Calculated properties

crystal & case & theory & remark & bond dissociation energy at 0 K [eV] \\
\hline
gas-phase dissociation BMe(OMe) → B(OMe) + CH3 & - & B2GP-PLYP-D3(BJ)//ωB97X-D3(BJ) & not checked against measurements & 2.39 \\
the gas-phase dissociation MgEtCl → MgEt + Cl & - & ωB97M-V//ωB97X-D3(BJ) & not checked against measurements & 4.93 \\
gas-phase dissociation tBu-amd → (CH3)2CNC(CH3)NC(CH3)3 + CH3 & parent molecule: the neutral radical of the N,N'-di-tert-butylacetamidinato ligand & r2SCAN-D4//ωB97X-D3(BJ) & not checked against measurements & 0.67 \\
symmetric cleavage of the isolated [LiF]2 dimer into two neutral LiF units & - & CCSD(T)//ωB97X-D3(BJ) & not checked against measurements & 2.61 \\
gas-phase dissociation Sn(OH)(dmap) → Sn(OH) + dmap & dmap: 1-dimethylamino-2-propoxo & B2GP-PLYP-D3(BJ)//ωB97X-D3(BJ) & not checked against measurements & 4.38 \\
the gas-phase dissociation ZnFCl → ZnCl + F & - & PBE0-D3(BJ)//ωB97X-D3(BJ) & not checked against measurements & 4.99 \\
gas-phase dissociation InMe2(OiPr) → InMe(OiPr) + CH3 & - & CCSD(T)//ωB97X-D3(BJ) & not checked against measurements & 2.66 \\
unimolecular decomposition of PO₂H(g) to P(O)H(g) and O(g) & - & ωB97M-V//ωB97X-D3(BJ) & not checked against measurements & 5.72 \\
cleavage of the BF–NH₃ bond in gas-phase BF(NH₃) & - & PBE0-D3(BJ)//ωB97X-D3(BJ) & not checked against measurements & 0.08 \\
gas-phase dissociation MoO2(OMe)2 → MoO2(OMe) + OCH3 & - & CCSD(T)//ωB97X-D3(BJ) & not checked against measurements; some of this molecule's thresholds have a large triples correction & 4.20 \\
gas-phase dissociation tBuCOOH → (CH3)3CCO + OH & parent molecule: pivalic acid & ωB97M-V//ωB97X-D3(BJ) & not checked against measurements & 4.62 \\
unimolecular decomposition of SiFBr₃(g) to SiFBr₂(g) and Br(g) & - & B2GP-PLYP-D3(BJ)//ωB97X-D3(BJ) & not checked against measurements & 3.87 \\
gas-phase dissociation SiCpMe2 → SiMe2 + Cp & - & ωB97M-V//ωB97X-D3(BJ) & not checked against measurements & 1.85 \\
cleavage of the FeCl₂(CO)₃–CO bond in gas-phase FeCl₂(CO)₄ & - & PBE0-D3(BJ)//ωB97X-D3(BJ) & not checked against measurements; a ground state's spin is unsure & 0.72 \\
cleavage of the MnI(CO)₂–CO bond in gas-phase MnI(CO)₃ & - & ωB97M-V//ωB97X-D3(BJ) & not checked against measurements; a ground state's spin is unsure & 0.51 \\
gas-phase dissociation (SiMe2O)3 → C5H15O3Si3 (SMILES C[Si]1O[Si](C)(C)O[Si](C)(C)O1) + CH3 & parent molecule: hexamethylcyclotrisiloxane & PBE0-D3(BJ)//ωB97X-D3(BJ) & not checked against measurements & 3.96 \\
gas-phase dissociation SiCl2(SMe) → SiCl2 + SMe & - & r2SCAN-D4//ωB97X-D3(BJ) & not checked against measurements & 2.14 \\
(CF₃)₂C=CH₂ → CF₃C(CF₂)CH₂ + F (gas phase) & parent molecule: hexafluoroisobutene & ωB97M-V//ωB97X-D3(BJ) & not checked against measurements & 4.87 \\
gas-phase dissociation SiH2(py) → SiH2 + pyridine & py: pyridine & B2GP-PLYP-D3(BJ)//ωB97X-D3(BJ) & not checked against measurements & 1.32 \\
unimolecular decomposition of CFBr₂(g) to CFBr(g) and Br(g) & - & B2GP-PLYP-D3(BJ)//ωB97X-D3(BJ) & not checked against measurements & 1.97 \\
gas-phase dissociation Si(O)MeCl → SiOCl + CH3 & - & r2SCAN-D4//ωB97X-D3(BJ) & not checked against measurements & 3.37 \\
cleavage of the ScH₂–OH bond in gas-phase ScH₂(OH) & - & ωB97M-V//ωB97X-D3(BJ) & not checked against measurements & 5.56 \\
cleavage of the AgCl–NH₃ bond in gas-phase AgCl(NH₃) & - & CCSD(T)//ωB97X-D3(BJ) & not checked against measurements & 1.31 \\
the gas-phase dissociation Hf(OMe)3(SMe) → Hf(OMe)2(SMe) + OCH3 & - & B2GP-PLYP-D3(BJ)//ωB97X-D3(BJ) & not checked against measurements & 5.29 \\
unimolecular decomposition of WO₂H₂(g) to WO₂H(g) and H(g) & - & ωB97M-V//ωB97X-D3(BJ) & not checked against measurements & 3.44 \\
cleavage of the TiCl–NH₂ bond in gas-phase TiCl(NH₂) & - & B2GP-PLYP-D3(BJ)//ωB97X-D3(BJ) & not checked against measurements & 4.05 \\
the gas-phase dissociation Ru(CO)2(NH3) → Ru(CO)(NH3) + CO & - & PBE0-D3(BJ)//ωB97X-D3(BJ) & not checked against measurements & 2.05 \\
the gas-phase dissociation MoOI2 → MoI2 + O & - & r2SCAN-D4//ωB97X-D3(BJ) & not checked against measurements & 6.70 \\
unimolecular decomposition of RuF(CO)₄(g) to Ru(CO)₄(g) and F(g) & - & ωB97M-V//ωB97X-D3(BJ) & not checked against measurements & 3.59 \\
unimolecular decomposition of SiClBrI(g) to SiBrI(g) and Cl(g) & - & B2GP-PLYP-D3(BJ)//ωB97X-D3(BJ) & not checked against measurements & 2.91 \\
the gas-phase dissociation Fe(CO)2 → Fe(CO) + CO & - & ωB97M-V//ωB97X-D3(BJ) & not checked against measurements; a ground state's spin is unsure & 1.45 \\
unimolecular decomposition of RuO(OH)₂(g) to Ru(OH)₂(g) and O(g) & - & B2GP-PLYP-D3(BJ)//ωB97X-D3(BJ) & not checked against measurements; a ground state's spin is unsure & 4.91 \\